DFT results

With DFT-r2SCAN, we obtain for an O atom (bonded to 1 In, 2 Ga and 1 Zn; 2.85 Å from the defect) at an O vacancy holding two H (charge +2; as one H on metal and a hydroxyl; the missing O was bonded to 1 In, 1 Ga and 1 Zn; nearest metals Zn at 1.9 Å, Ga at 2.0 Å, In at 2.5 Å, Ga at 2.7 Å and Ga at 3.1 Å) in non-crystalline InGaZnO4 (remark: such values missed their lab check; a learned potential made the glass) a ¹⁷O quadrupole coupling C_Q (eQV_zz/h) of 3.54 MHz and a η_Q of 0.83.